C10H8BrAs3O2 (space group #11) by rVV10 → theoretical bandgap 1.3 eV
PbRuO3 (space group P63/mmc) by SevenNet-l3i5 (machine-learned potential) → V/N 13 Å3/atom
CsN2V (space group #227) by WC → theoretical bandgap 0.6 eV
O3PbZr (space group #167), constrained to the CaZrO3 lattice by HSE06+BSE → index of refraction n at a wavelength of 589 nm accounting for electron-hole attraction 2.638; vs experiment: unstrained O3PbZr (Pbam): refractive index 2.18 (at 589 nm, middle principal value)
As2Pd5Sn (space group #71) by MACE-MPA-0 (machine-learned potential) → V/N 17 Å3/atom
Ba7Bi2FeO2 (space group #139) by r2SCAN (remark: doubtful) → enthalpy of formation -1.3 eV atom⁻¹
CoIn2O6Ti (space group #146), (0001)-plane biaxial strain: +2.25% by HSE06 → theoretical bandgap 0.0 eV
Al2HfTi2Zn2 (space group #12) by PBEsol → DOS within ~0.4 eV of EF 0.746 states/eV per atom, highest Γ-point phonon frequency of the simulation cell 316.5 1/cm, energy relative to the Cmmm ordering 2.339 meV per atom